Q: What does transition-state theory on PBEsol with r2SCAN+rVV10's prefactor give for a single Ti atom adsorbed at an A-type, square-microfaceted step of Os(0001) (remark: the same calculation in r2SCAN+rVV10 missed its lab check on barriers)?
A: The step-down hop rate per path at 25 °C is 7.1 s⁻¹, the step-down hop rate per path at 100 °C is 1700 s⁻¹, the step-down hop rate per path at 250 °C is 820000 s⁻¹ and the step-down hop rate per path at 400 °C is 2.6e+07 s⁻¹.